First-principles data

[ωB97M-V//r2SCAN+rVV10 with a CCSD(T) cluster correction] otherwise hydrogen-terminated Si(001) 2x1 surface whose outermost substrate layer is Ge, reaction B2H6(g) → BH3* + BH3(g) (dissociative adsorption) at the two atoms of one dimer (bare Ge and bare Ge), 2.36 nm² cell (remark: r2SCAN+rVV10 missed its lab check on barriers; the products lie above the transition state; the saddle covers only part of the step): activation barrier (from the adsorbed state) = 0.60 eV, transition-state energy (relative to the separated reactants) = 0.24 eV, overall barrier (largest rise from any state to a later one, desorption included) = 0.71 eV
[HSE06-D3(BJ)//r2SCAN+rVV10 with a CCSD(T) cluster correction] slab of Si(111) whose top-layer atoms are each capped with one H, etch step (*Si)SiH2(OH) + HCl(g) → *SiH + SiH2Cl(OH)(g) (HCl breaking the last Si-Si back bond), 1.15 nm² cell (remark: r2SCAN+rVV10 missed its lab check on barriers): activation barrier (from the adsorbed state) = 1.69 eV, transition-state energy (relative to the separated reactants) = 1.40 eV, reverse barrier (from the adsorbed products) = 2.42 eV
[rev-vdW-DF2//r2SCAN+rVV10] amorphous HfO2 with 6.7 OH per nm², reaction O-H* + Hf(OtBu)4 → O-Hf(OtBu)3* + tBuOH (Hf(OtBu)4 = tetrakis(tert-butoxo)hafnium) at a full inhibitor layer of aniline (bound by aniline + OH* → C6H6N* + H2O; 4.2 per nm²), less one molecule per cell,, 1.19 nm² cell (remark: not checked against measurements; a surface atom is drawn up, over an unknown barrier; an unconfirmed saddle; crowded by its periodic images; one patch of a glass that a learned potential made): activation barrier (from the adsorbed state) = 1.54 eV
[HSE06-D3(BJ)//r2SCAN+rVV10] adsorbate-free (0001) surface of alpha-phase Al2O3, etch step *Al + *OH + HBr(g) → *Al-Br + H2O(g) (HBr turning OH into H2O; once the site has reacted with 1 HBr), 1.37 nm² cell (remark: not checked against measurements; the barrier may be largely the molecule's release from another site): activation barrier (from the adsorbed state) = 0.72 eV, transition-state energy (relative to the separated reactants) = -0.30 eV, reverse barrier (from the adsorbed products) = 0.67 eV, overall barrier (largest rise from any state to a later one, desorption included) = 1.56 eV
[r2SCAN+rVV10] clean TiN(100), reaction triazole → C2H2N3* + H* (by N-H scission, on the surface's metal atoms; triazole = 1,2,4-triazole), 1.16 nm² cell (remark: this method missed its lab check on barriers): activation barrier (from the adsorbed state) = 1.02 eV, transition-state energy (relative to the separated reactants) = -0.13 eV
[ωB97M-V//r2SCAN+rVV10] silanol-terminated SiO2(101) in the α-cristobalite structure, αOH = 4.9 OH/nm² (single silanols only), reaction O-Ru(EtCp)* + H2O → O-Ru(OH)* + EtCpH (co-reactant's ligand exchange; following O-H* + Ru(EtCp)(dmpd) → O-Ru(EtCp)* + Hdmpd; the grafted Ru is bonded to one O and one OH of the surface; dmpd = 2,4-dimethylpentadienyl), 1.63 nm² cell (remark: r2SCAN+rVV10 missed its lab check on barriers; a lower path may exist; a spin crossing wasn't calculated): activation barrier (from the adsorbed state) = 1.58 eV, transition-state energy (relative to the separated reactants) = 0.71 eV, reverse barrier (from an intermediate) = 0.46 eV, overall barrier (largest rise from any state to a later one, desorption included) = 3.89 eV
[rev-vdW-DF2//r2SCAN+rVV10] H/Ge(100)-(2×1) at one H per dimer atom, reaction PH3 → PH2* + H*, 1.28 nm² cell (remark: r2SCAN+rVV10 missed its lab check on barriers): activation barrier (from the adsorbed state) = 1.21 eV, transition-state energy (relative to the separated reactants) = 1.00 eV
[r2SCAN+rVV10] β-Si3N4 (0001) slab with 6.0 surface NH2 and 6.0 surface NH per square nanometer, etch step (*N)2(*NH)Si(CF3) + H2O(g) → (*N)2Si(CF3)(OH) + *NH2 (H2O breaking the Si-N back bond (to *NH)), 1.50 nm² cell (remark: this method missed its lab check on barriers): activation barrier (from the adsorbed state) = 2.26 eV, transition-state energy (relative to the separated reactants) = 1.74 eV, reverse barrier (from an intermediate) = 0.63 eV
[optB88-vdW//r2SCAN+rVV10] AlN(0001), with NH2 on three in four of the top Al atoms and NH3 on the rest, reaction NH2* + butanal → N=C4H8* + H2O, 1.00 nm² cell (remark: r2SCAN+rVV10 missed its lab check on barriers; a higher saddle may lie on the way; a lower path may exist; a lower, reacted state exists; other bonds change too; the polar slab has an unscreened field): activation barrier (from the adsorbed state) = 2.17 eV
[r2SCAN+rVV10] bare W(110) surface, reaction C6H9* + H2O → hexyne + OH* at a full inhibitor layer of 3-hexyne (bound by hexyne → C6H9* + ½ H2; 3.4 per nm²), 1.48 nm² cell (remark: this method missed its lab check on layers' densities and losses): activation barrier (from the adsorbed state) = 0.20 eV, transition-state energy (relative to the separated reactants) = -0.24 eV, reaction energy (from the separated reactants to the adsorbed products) = -1.15 eV, reaction energy (from the separated reactants to the separated products) = 2.38 eV, desorption energy of the gaseous product = 3.53 eV
[r2SCAN+rVV10] Cu2O(100) with bridging OH at an areal density of 5.6/nm², standing in for copper's native oxide, reaction O-H* + Ru(cymene)(chd) → O-Ru(chd)(cymene·H)* (Ru(cymene)(chd) = (1,3-cyclohexadiene)(p-cymene)ruthenium), 1.43 nm² cell (remark: this method missed its lab check on barriers; a lower path may exist; crowded by its periodic images): activation barrier (from the adsorbed state) = 1.85 eV
[r2SCAN+rVV10] bare InAs(001)-c(4×4) (β structure), reaction 2 As (top layer) → As2(g) + a dimer vacancy (desorption of a group V dimer) at the two atoms of one dimer (bare As and bare As), the dimer is the middle one of its block, 1.48 nm² cell (remark: not checked against measurements; for the first to leave a perfect terrace; no saddle was found): activation barrier = 3.68 eV
[HSE06-D3(BJ)//r2SCAN+rVV10] clean Si(001)-2×1 having a lone carbon atom in the subsurface position just under the site, reaction GeH4(g) → GeH3* + H* (dissociative adsorption) at the two atoms of one dimer (bare Si and bare Si), 2.36 nm² cell (remark: r2SCAN+rVV10 missed its lab check on barriers; a barrierless path may exist): activation barrier (from the adsorbed state) = 0.24 eV, transition-state energy (relative to the separated reactants) = -0.30 eV, reverse barrier = 2.39 eV, overall barrier (largest rise from any state to a later one) = 0.24 eV
[rev-vdW-DF2//r2SCAN+rVV10] clean Si(001)-2×1 having a lone phosphorus atom in the subsurface position just under the site, reaction SiH3CH3(g) → SiH2CH3* + H* (dissociative adsorption) at the two atoms of one dimer (bare Si and bare Si), 2.36 nm² cell (remark: r2SCAN+rVV10 missed its lab check on barriers): activation barrier (from the adsorbed state) = 0.33 eV, transition-state energy (relative to the separated reactants) = -0.12 eV, reverse barrier = 2.00 eV, overall barrier (largest rise from any state to a later one) = 0.33 eV
[RPBE//r2SCAN+rVV10] I-covered Mo(110) (3.6 I atoms per nm² on the terrace), etch step *MoI3 + *I → MoI4(g) (the Mo is an adatom, and takes I from the terrace), 1.12 nm² cell (remark: not checked against measurements): activation barrier = 0.15 eV, reverse barrier (from the adsorbed products) = 0.22 eV
[r2SCAN+rVV10] bare WC(0001), ending in W, etch step XeF2(g) → F (on 1 W) + XeF (on 3 W) (XeF2 breaking its Xe-F bond), 0.88 nm² cell (remark: not checked against measurements; no saddle was found): activation barrier (from the start of the path) = 0.00 eV
[optB88-vdW//r2SCAN+rVV10] hydroxylated monoclinic ZrO2(-111), with 4.5 bridging OH per nm², reaction Ru(PhEt)(Et-chd) → Ru(PhEt)* + Et-chd (Ru(PhEt)(Et-chd) = (1-ethyl-1,4-cyclohexadiene)(ethylbenzene)ruthenium), 1.33 nm² cell (remark: r2SCAN+rVV10 missed its lab check on barriers; a lower path may exist; a structure isn't fully relaxed): activation barrier (from the adsorbed state) = 2.15 eV, transition-state energy (relative to the separated reactants) = 0.96 eV
[RPBE//r2SCAN+rVV10] bare Cu(111), reaction MoOF4 → MoOF3* + F*, 0.88 nm² cell (remark: r2SCAN+rVV10 missed its lab check on barriers; the saddle may be that of another motion): activation barrier (from the adsorbed state) = 0.82 eV, transition-state energy (relative to the separated reactants) = 1.31 eV
[r2SCAN+rVV10] OSG (SiCOH) with two methyl groups per three Si atoms (modeled as Si27C18O45H54), reaction Si-CH3 + HBr → Si-Br + CH4 of one molecule with one Si-CH3 bond, at the bond with the lowest transition state found (remark: barely checked against measurements; the glass is a bond-switching model; probably about 0.2 eV too low, to judge by coupled cluster on molecules): activation barrier (from the molecule's lowest state beside the bond) = 1.53 eV
[r2SCAN+rVV10] amorphous Ta2O5 with 4.7 OH per nm², reaction C6H6N* + H2O → aniline + OH* at a full inhibitor layer of aniline (bound by aniline + OH* → C6H6N* + H2O; 3.9 per nm²), 1.27 nm² cell (remark: this method missed its lab check on layers' densities and losses; one patch of a glass that a learned potential made; the slab has a lower form): activation barrier (from the adsorbed state) = 0.60 eV, transition-state energy (relative to the separated reactants) = -0.31 eV, reaction energy (from the separated reactants to the adsorbed products) = -1.32 eV, reaction energy (from the separated reactants to the separated products) = 0.04 eV, desorption energy of the gaseous product = 1.36 eV
[optB88-vdW//r2SCAN+rVV10] clean C54-TiSi2(001), reaction MoCp2H2 → MoH2(C5H5)* + C5H5* (MoCp2H2 = bis(cyclopentadienyl)dihydridomolybdenum), 1.57 nm² cell (remark: r2SCAN+rVV10 missed its lab check on barriers; a higher saddle may lie on the way; other bonds change too; the adsorbed molecule has a nearly broken bond; the slab has a lower form): activation barrier (from the adsorbed state) = 0.92 eV
[r2SCAN+rVV10] (0001) surface of LaF3, ligand transfer F* + SiCl4 → Cl* + SiFCl3, which hands Cl to a top La atom (originally bonded to 9 F; already with 2 Cl in place of as many F), 1.33 nm² cell (remark: this method missed its lab check on barriers; a higher saddle may lie on the way; other bonds change too): activation barrier (from the adsorbed state) = 0.63 eV, transition-state energy (relative to the separated reactants) = -0.02 eV, reverse barrier (from the adsorbed products) = 1.24 eV, overall barrier (largest rise from any state to a later one, desorption included) = 0.67 eV
[r2SCAN on r2SCAN+rVV10 geometries] a-Y2Si2O7, reaction Y-O + H2O → Y-OH + H-O of one molecule with one Y-O bond, at one 2.37 Å bond picked as typical, with the attacked Y bonded to 7 O, and the leaving O to 1 Si and 2 Y at angles of 87° and 129° to the bond (remark: barely checked against measurements; a learned potential made the glass; other bonds change too; probably about 0.2 eV too low, to judge by coupled cluster on molecules; the search is unsure in glasses with a metal; next to no barrier is left with zero-point energy; the attacked bond doesn't fully break): activation barrier (from the molecule's lowest state beside the bond) = 0.05 eV
[RPBE//r2SCAN+rVV10] clean GaN(10-10) surface, reaction Al(CH3)3(g) → Al(CH3)2* + CH3* (dissociative adsorption; Al(CH3)2 goes to the N atom and CH3 to the Ga atom) at two top atoms that surface each other across a trough (bare Ga and bare N), 1.32 nm² cell (remark: r2SCAN+rVV10 missed its lab check on barriers): activation barrier (from the adsorbed state) = 0.00 eV, transition-state energy (relative to the separated reactants) = -0.62 eV, reverse barrier = 0.50 eV
[optB88-vdW//r2SCAN+rVV10] a-WO3 with 4.1 OH/nm² (W native oxide model), reaction C2H3O2* + H* → AcOH at a full inhibitor layer of acetic acid (bound by AcOH + OH* → C2H3O2* + H2O; 3.4 per nm²), 1.46 nm² cell (remark: r2SCAN+rVV10 missed its lab check on layers' densities and losses; a higher saddle may lie on the way; one patch of a glass that a learned potential made): activation barrier = 0.77 eV